First-principles data

compound, symmetry, method, Ca 3d contribution to N(EF) in states per eV per Ca atom, Pd 4d contribution to N(EF) in states per eV per Pd atom, Si 3p contribution to N(EF) in states per eV per Si atom
Ca5Pd6Si6, Im-3m, r2SCAN, 0.25, 0.15, 0.36